crystal, case, method, remark, Si 2p chemical shift relative to the same atom in the absence of the defect [eV]
SiO2 on Si(110), Si atom (bonded to 5 O at 1.65 to 1.83 Å; 1.8 Å from the defect's centre; 4.7 Å into the amorphous SiO2 from the interface) at an O dangling bond (backed by one Si) (charge -1; 5.8 Å into the amorphous SiO2 from the interface) in a stack, r2SCAN ΔSCF on HSE06 geometries, atoms' shifts narrowly missed their lab check; one small model of the interface; atoms move off their sites; the frozen core made Si's shifts 12% too large in test molecules, -1.05